Calculated properties

The reaction MoCl5 → MoCl4* + Cl* at a full inhibitor layer of ethanol (bound by EtOH + OH* → C2H5O* + H2O; 5.4 per nm²), less one molecule per cell, on amorphous Al2O3 with 7.2 OH per nm² (1.11 nm² cell) was studied in rev-vdW-DF2//r2SCAN+rVV10 (remark: not checked against measurements; from a constrained structure, not a true saddle; one patch of a glass that a learned potential made; the slab has a lower form; the true top may be higher), where its transition-state energy (relative to the separated reactants) equals 1.25 eV, its activation barrier (from the adsorbed state) equals 2.05 eV and its shift of the transition-state energy by the inhibitor (inhibited less uninhibited surface, each at its best site) equals 2.66 eV.